Computed values

Hg₉Cd₉Zn₂Te₄S₁₆ (space group P-4, No. 81) was studied in r2SCAN+rVV10, where its modulus of elasticity in shear equals 16 GPa and its modulus of elasticity equals 44 GPa.
Within DFT (r2SCAN), Li2SiSe2S (space group Cmc21) is found to have a modulus of elasticity in shear of 15 GPa and a modulus of elasticity of 40 GPa.
CsZr12Bi8N8 (space group R-3m) was studied in DFT (r2SCAN), where its modulus of elasticity in shear equals 20 GPa and its modulus of elasticity equals 51 GPa.
Na2ZnSnO4 (space group Pc) was studied in DFT (r2SCAN), where its modulus of elasticity in shear equals 23 GPa and its modulus of elasticity equals 63 GPa.
Within DFT (r2SCAN), Zr₂Ga (space group P6₃/mmc, No. 194) is found to have a modulus of elasticity in shear of 56 GPa and a modulus of elasticity of 145 GPa.
MoRe₂As₇ (space group Cmce, No. 64) was studied in r2SCAN+rVV10, where its modulus of elasticity in shear equals 119 GPa and its modulus of elasticity equals 292 GPa.
Within DFT (r2SCAN), Hf₁₂Re₅Os₄Ag₅ (space group Cmmm, No. 65) is found to have a modulus of elasticity in shear of 91 GPa and a modulus of elasticity of 234 GPa.
LuMn26Co27 (space group Pm-3m) was studied in DFT (PBEsol), where its modulus of elasticity in shear equals 110 GPa and its modulus of elasticity equals 282 GPa.
Within DFT (r2SCAN), CaMgPd (space group Pnma, No. 62) is found to have a modulus of elasticity in shear of 23 GPa and a modulus of elasticity of 60 GPa.
Within r2SCAN+rVV10, Zr₂Ge₂SbTe (space group P4/nmm, No. 129) is found to have a modulus of elasticity in shear of 54 GPa and a modulus of elasticity of 126 GPa.
Within DFT (r2SCAN), CuInHfS₃ (space group Cmcm, No. 63) is found to have a modulus of elasticity in shear of 25 GPa and a modulus of elasticity of 64 GPa.
Within r2SCAN+D4, Pt5Bi2Sb4 (space group P-3m1) is found to have a modulus of elasticity in shear of 27 GPa and a modulus of elasticity of 75 GPa.
Within r2SCAN+rVV10, La₄Si₂AsO₈Cl (space group P2₁/m, No. 11) is found to have a modulus of elasticity in shear of 49 GPa and a modulus of elasticity of 127 GPa.
Ho₂ScOs₇B₂ (space group R3m, No. 160) was studied in DFT (r2SCAN), where its modulus of elasticity in shear equals 61 GPa and its modulus of elasticity equals 171 GPa.
Within DFT (r2SCAN), K₂MgSiTe₄ (space group I-42m, No. 121) is found to have a modulus of elasticity in shear of 12 GPa and a modulus of elasticity of 29 GPa.
Hf₂Zr₃Ge₅ (space group Pnma, No. 62) was studied in DFT (r2SCAN), where its modulus of elasticity in shear equals 74 GPa and its modulus of elasticity equals 187 GPa.
B2 MnNi (space group Pm-3m, No. 221) was studied in DFT (r2SCAN), where its modulus of elasticity in shear equals 70 GPa and its modulus of elasticity equals 181 GPa.
KAg₃O₄ (space group Pm-3n, No. 223) was studied in DFT (r2SCAN), where its modulus of elasticity in shear equals 38 GPa and its modulus of elasticity equals 104 GPa.
Within DFT (r2SCAN), ThAl₄C₄ (space group P2/m, No. 10) is found to have a modulus of elasticity in shear of 91 GPa and a modulus of elasticity of 225 GPa.
Within r2SCAN+rVV10, KLiDy₂Mo₄O₁₆ (space group C2/c, No. 15) is found to have a modulus of elasticity in shear of 33 GPa and a modulus of elasticity of 84 GPa.
Within DFT (r2SCAN), Zn₃Si₅C₂N₆ (space group I-43m, No. 217) is found to have a modulus of elasticity in shear of 137 GPa and a modulus of elasticity of 340 GPa.
Within r2SCAN+rVV10, Ge₄Re₃Te₃ (space group Im-3m, No. 229) is found to have a modulus of elasticity in shear of 107 GPa and a modulus of elasticity of 257 GPa.
BaSr₂SiO₅ (space group I4/mcm, No. 140) was studied in DFT (r2SCAN), where its modulus of elasticity in shear equals 57 GPa and its modulus of elasticity equals 143 GPa.
Within DFT (PBEsol), Pa₃Si (space group Pm-3m, No. 221) is found to have a modulus of elasticity in shear of 54 GPa and a modulus of elasticity of 142 GPa.